First-principles data

TaV₂ Laves phase [Fd3̄m], Nb incorporated on the vanadium sublattice, 1 in 16; GGA-PBEsol; electronic density of states near the Fermi level (within about 0.4 eV): 1.204 states/eV per atom
Au₅Pd₅Sr₂ [Pmmm], Ba incorporated on the Sr sublattice (next to 6 Au and 12 Pd), 1 in 4; HSE06; electronic density of states near the Fermi level (within about 0.4 eV): 0.238 states/eV per atom
Cl₆Cs₂PbPd [Fm3̄m]; r²SCAN; lattice parameter a: 10.60 Å
Al₆Cu₃Ir, (11-20) film, about 8 Å thick, with Co for the outermost Al; HISS; magnetic moment: 0.57 Bohr magnetons per atom
La₂O₇Si₂ [C2/m]; r²SCAN (remark: doubtful); hole effective mass m_h* harmonically averaged over directions: 2.314 m_e
AuAg2In [I4/mmm], neutral Au vacancy, 36-atom cell; r²SCAN; electronic density of states near the Fermi level (within about 0.4 eV): 0.291 states/eV per atom
MgO₆RhSr₂ [I4/m]; r²SCAN (remark: not the ground state); lattice parameter a: 5.531 Å; lattice parameter c: 7.948 Å
Cu₃Fe₂Ni₃ [Cmmm]; GGA-PBEsol; Poisson's ratio from the Hill-averaged bulk and shear moduli: 0.337; longitudinal wave speed c_L in a polycrystal: 5.662 km s⁻¹; shear sound speed (polycrystalline): 2.807 km s⁻¹; elastic-constant Debye temperature T_D: 421.4 K
TiAlV2C4 [C2/m], (010) surface, 7.4 Å film; HSEsol (remark: doubtful: it includes the strain energy of another functional's geometry); surface energy σ: 3.49 J m⁻²
Ca₃N₆YZr₂ [C2/m]; r²SCAN; lattice parameter a: 5.837 Å; lattice constant b: 10.11 Å; lattice parameter c: 5.951 Å; D_calc: 4.760 g/cm3; mean nearest-neighbour distance: 2.316 Å; lattice parameter β (conventional cell): 109.1 °
S₃SeSnZn₂ [Cm]; SOGGA11; hole effective mass m_h* harmonically averaged over directions: 0.748 m_e; median ħω of optical transitions: 5.776 eV; ΔE_mix vs. P4̄2m Zn₂SnSe₄ and P4̄2m Zn₂SnS₄: 4.436 meV per atom
CoNi [R3̄m]; PBEsol+DMFT; largest local d moment surviving at long times in the paramagnet: 0.833 μB; maximum instantaneous local moment of a d shell: 1.636 μB
Mg₇Sc [Fm3̄m]; r²SCAN; lattice parameter a: 9.035 Å
Ga4Al3N5P2 [Cm], Ge substituting for Ga (site 3 of 4), 1 in 8; PET-OMat-S (machine-learned potential); substitutional energy: 1.46 eV
spinel Mg₂O₄V, Ag incorporated on the vanadium sublattice, 1 in 4; HISS; electronic density of states near the Fermi level (within about 0.4 eV): 0.000 states/eV per atom; maximum local spin moment: 0.827 μB
Ge₂Ir₂U [P4/nmm]; HISS (remark: not the ground state); electronic density of states near the Fermi level (within about 0.2 eV): 0.328 states/eV per atom; spin polarisation of the electronic states near the Fermi level: 8.26 %; maximum local spin moment: 2.108 μB
Zr3TiRh4 [P4/mmm], Hf substituting for Zr (12-fold site), 1 in 12; MACE-MPA-0 (machine-learned potential); substitutional energy: -0.21 eV
La2ScRh4P3 [P-4m2], neutral La interstitial, 30-atom cell, from the pure elements; HSE06 (remark: doubtful: it includes the strain energy of another functional's geometry); formation energy E_f: 4.64 eV
Au₂Pd₈Te(110) slab [C2/m], 11.6 Å film; r²SCAN; mean nearest-neighbour distance: 2.718 Å; film thickness measured between the outermost atomic centers: 11.14 Å; shortest interatomic distance d_min: 2.587 Å
AgGaSe₂ [P4̄m2], Al incorporated on the Ga sublattice, 1 in 8; r²SCAN; substitutional energy: -0.79 eV
ordered KTa₀.₅Nb₀.₅O₃ [Imm2], neutral O vacancy (site 1 of 3), 30-atom cell, from the pure elements; TM (remark: doubtful: it includes the strain energy of another functional's geometry); formation energy E_f: 5.74 eV
BaBiCdF(100) slab [P4/nmm], 9.3 Å film; r2SCAN+D3(BJ); ionization potential (IP): 2.98 eV
Zn4Al3 [P63/m], (0001) surface, 11.5 Å film; HSEsol (remark: doubtful); electronic density of states near the Fermi level (within about 0.2 eV): 0.310 states/eV per atom
Tl2ReCl2Br4 [C2/m], (001) surface, 11.8 Å film; r²SCAN (remark: not the ground state); ionization potential (IP): 6.12 eV